DFT results

Crystal & Theory & Distance to the nearest Os atom (at its lowest site) [Å] & Height above the clean surface's outermost atom (at its lowest site) [Å] & Bader charge (at its lowest site) [e] & Magnitude of its Hirshfeld spin moment (at its lowest site) [μB] & Energy in the hcp hollow less that in the fcc hollow [eV] \\
\hline
single Mo atom adsorbed on Os(0001) & r²SCAN+rVV10 & 2.40 & 1.80 & 0.56 & 0.00 & -0.477 \\